DFT results

formula & space group & case & method & remark & result \\
\hline
beta-silicon nitride & - & H interstitial next to B at the Si position, total spin moment of 1 μB in the -1 charge state and 0 μB in the -2 charge state, with a metastable structure in the -2 charge state & HSE & one charge is never the lowest (negative U); it has rearranged away from the named sites; the pair isn't bound at some charges; one vibration describes it poorly; such barriers missed their lab check, and real ones can be far lower & height of the crossing point above the initial-state minimum in the configuration coordinate diagram, electron capture at q = -1 0.46 eV; activation barrier for capture of an electron at charge -1, Marcus model 0.06 eV; Marcus activation energy for hole capture by the defect in charge state -2 0.23 eV \\
alpha-quartz SiO2 & P3221 & Al on Si's site, net spin 1 μB at charge 0 and 0 μB at charge -1 & r²SCAN & from an extrapolated curve; such barriers missed their lab check, and real ones can be far lower & classical hole-capture energy barrier from the crossing of the configuration-coordinate curves, initial charge -1 0.05 eV; Marcus activation energy for hole capture by the defect in charge state -1 0.03 eV \\
m-hafnia & - & Rh interstitial, N↑ − N↓ equivalent to 1 μB at q = +4 and 0 μB at q = +3 & r²SCAN & an unsure charge correction; one charge would lose its carrier to a band; the host also self-traps holes; such barriers missed their lab check, and real ones can be far lower & classical hole-capture energy barrier from the crossing of the configuration-coordinate curves, initial charge +3 0.28 eV \\
4H-silicon carbide & - & Ti interstitial, N↑ − N↓ equivalent to 1 μB at q = +3 and 2 μB at q = +2 & HISS & the carrier changes its orbital on the way; from an extrapolated curve; such barriers missed their lab check, and real ones can be far lower & classical hole-capture energy barrier from the crossing of the configuration-coordinate curves, initial charge +2 0.15 eV \\
wurtzite gallium nitride & - & F at the N position, N↑ − N↓ equivalent to 0 μB at q = +2 and 1 μB at q = +1 & DD-r2SCAN & one charge is never the lowest (negative U); one vibration describes it poorly; from an extrapolated curve; such barriers missed their lab check, and real ones can be far lower & height of the crossing point above the initial-state minimum in the configuration coordinate diagram, electron capture at q = +2 0.06 eV; activation barrier for capture of an electron at charge +2, Marcus model 0.07 eV; Marcus activation energy for hole capture by the defect in charge state +1 0.80 eV \\
IGZO & No. 10 & missing In atom, ordered-cation cell, In site, coordination number 6 (O), d_avg = 2.19 Å, M = 1 μB (q = 0), M = 2 μB (q = -1), metastable at q = 0 & DD-r2SCAN & may be a broken-symmetry spin state; one charge is never the lowest (negative U); from an extrapolated curve; such barriers missed their lab check, and real ones can be far lower & classical hole-capture energy barrier from the crossing of the configuration-coordinate curves, initial charge -1 0.00 eV; Marcus activation energy for hole capture by the defect in charge state -1 0.00 eV \\
diamond cubic silicon & - & Mg interstitial, N↑ − N↓ equivalent to 1 μB at q = +1 and 0 μB at q = 0 & HSE & depends on the cell's size; such barriers missed their lab check, and real ones can be far lower & height of the crossing point above the initial-state minimum in the configuration coordinate diagram, electron capture at q = +1 0.11 eV \\